Calculated properties

[r²SCAN+rVV10] tetragonal Mg4NiRh [#97] (remark: doubtful): density of states N(E) averaged over approximately E_F ± 0.2 eV = 0.464 states/eV per atom
[hybrid DFT (HSE06)] Ca2Cu2Ga [C2/c], (010) surface, 11.1 Å film: density of states N(E) averaged over approximately E_F ± 0.2 eV = 0.473 states/eV per atom
[mBEEF] monoclinic Al8Mo2W(100) [#12], 13.5 Å film: density of states N(E) averaged over approximately E_F ± 0.2 eV = 0.409 states/eV per atom
[v2-sregTM] tetragonal Al5V4 [#139]: density of states N(E) averaged over approximately E_F ± 0.2 eV = 0.622 states/eV per atom
[r²SCAN+rVV10] monoclinic Hf2NiSi2 [#12]: density of states N(E) averaged over approximately E_F ± 0.2 eV = 0.507 states/eV per atom
[DFT (PBEsol)] trigonal Bi2SY3(10-10) [#164], 14.6 Å film (remark: doubtful): density of states N(E) averaged over approximately E_F ± 0.2 eV = 0.435 states/eV per atom
[r²SCAN+rVV10] monoclinic Ni2Sc2Zr3(110) [#12], 9.3 Å film: density of states N(E) averaged over approximately E_F ± 0.2 eV = 1.140 states/eV per atom
[DFT (r2SCAN)] tetragonal vanadium digermanide [#139]: density of states N(E) averaged over approximately E_F ± 0.2 eV = 0.410 states/eV per atom, mean magnitude of the group velocity on the Fermi surface = 5.157 10⁵ m/s